Calculations on trigonal Cd2Mg2S3Se in P3m1 with HSE yield a cell length a of 4.140 angstrom, a cell length c of 13.44 angstrom, a density ρ of 3.735 g cm⁻³ and an average nearest-neighbor distance of 2.507 angstrom. Calculations on cubic InTa3 in Pm-3n with r²SCAN yield a cell length a of 5.299 angstrom, a density ρ of 14.68 g cm⁻³ and an average nearest-neighbor distance of 2.728 angstrom. With r²SCAN, we obtain for orthorhombic HfGeO4 (hafnium germanate) in Cmmm (+2% biaxial strain in the (001) plane) a cell length a of 6.616 angstrom, a lattice parameter b of 6.756 angstrom, a cell length c of 3.009 angstrom, a density ρ of 7.782 g cm⁻³, an average nearest-neighbor distance of 1.953 angstrom and a shortest O–X distance (X in the first shell) of 1.925 angstrom. Calculations on tetragonal CsH4KRb2 in P4/mmm with HSE yield a cell length a of 6.072 angstrom, a cell length c of 6.064 angstrom, a density ρ of 2.577 g cm⁻³, an average nearest-neighbor distance of 3.032 angstrom, a shortest H–X distance (X in the first shell) of 3.032 angstrom and a longest H–X distance (X = first-shell neighbor) of 3.036 angstrom.